optB88-vdW//rev-vdW-DF2 gives an overlayer of Br atoms on β-Mo2N(001) (mixed Mo/N termination) (1.08 nm² cell) (remark: not checked against measurements) a mean formation energy per adsorbate (8.3 per nm², against Br2(g)) of -2.13 eV, a mean formation energy per adsorbate (9.3 per nm², against Br2(g)) of -2.02 eV and a mean formation energy per adsorbate (11.1 per nm², against Br2(g)) of -1.58 eV.
LAK on r2SCAN geometries gives an In atom (bonded to 5 O at 2.08 to 2.23 Å) (the lower in coupling of 2 such) in a-In2O3 (defect-free, quenched sample 4) (remark: such values missed their lab check, which had only other elements; a learned potential made the glass; the sign means little, as η is near 1) a quadrupole coupling C_Q of ¹¹⁵In of -93 MHz.